Computed values

We ran PBE on β-IrSn4 and found that its enthalpy of formation is -0.18 eV per atom.

We ran r2SCAN on IrZn in R-3m and found that its enthalpy of formation is -0.20 eV per atom.

When Na2LaIO6 in R-3 is calculated with r2SCAN+rVV10, the enthalpy of formation is -1.84 eV per atom.

We ran r2SCAN+rVV10 on Ba3Ga2O5Cl2 in I4/mmm and found that its enthalpy of formation is -2.68 eV per atom.